First-principles data

At the r2SCAN meta-GGA level, the (001) surface of CaNi₂Si₂ (space group I4/mmm) (NM calculation) shows an E_vac − EF of 2.30 eV.
At the r2SCAN meta-GGA level, MgZr2CN2 (space group P-3m1) shows a formation energy of -1.36 eV/atom.
At the r2SCAN meta-GGA level, Zn₂Be₃O₃Te₂ (space group P321) shows a formation energy of -1.84 eV/atom.
At the r2SCAN meta-GGA level, Sc₃MoN₅ (space group C2/m) shows a density ρ of 4.51 g cm⁻³, an energy above the convex hull of competing phases of 89 meV per atom and an energy of cohesion of 6.15 eV/atom.
According to r2SCAN, harmonic, LaMoN₃ (space group Pna2₁) has a lowest Γ-point optical phonon frequency (r2SCAN, negative if imaginary) of 81 cm⁻¹, a max. phonon frequency at q = 0 (r2SCAN, without NAC) of 937 cm⁻¹, a r2SCAN minimum phonon frequency ω_min over cell-doubling modes (< 0 if imaginary) of 68 cm⁻¹, a r²SCAN minimum phonon frequency (negative if imaginary, otherwise set to 0) of 0 cm⁻¹, a maximum phonon energy ħω_max (r²SCAN) of 937 cm⁻¹ and a r2SCAN phonon frequency averaged over all modes of 357 cm⁻¹.
According to r2SCAN meta-GGA, RaMn2N2 (space group P-3m1) has a modulus of elasticity in shear of 53 GPa and a Young's modulus E of 133 GPa.
At the r2SCAN meta-GGA level, ScMo2 (space group P4/nmm) shows a formation energy of 0.02 eV/atom.
According to r2SCANh, V₃O₄ (space group Fdd2) has a formation energy of -2.74 eV/atom.